Simulation summary

## cubic Y2O3 (Ia-3, cubic), Ni_Y defect, charge -1, spin 1, on the Y site with 6 O at a mean 2.28 Å, about S6 symmetry, nucleus: Y with 6 O at 2.22 to 2.36 Å, 3.97 Å from the atom with the most spin, mean of 6 alike
HSE06 results
remark: hardly checked against measurements for such a metal; the isotropic part lacks core polarization
isotropic part of the ⁸⁹Y hyperfine tensor: -0.39 MHz
Y-89 axial HFCC b (A∥ = a_iso + 2b): -0.08 MHz